DFT results

| Formula | Symmetry | Method | Density of states N(E) averaged over approximately E_F ± 0.4 eV [states/eV per atom] |
|---|---|---|---|
| Zn₅Ag₂Ir | No. 12 | HSE06 | 0.233 |